With DFT (r2SCAN), we obtain for rhombohedral Na2Ta5C6 (R-3m, no. 166) an atomic volume of 13.2 Å^3/atom.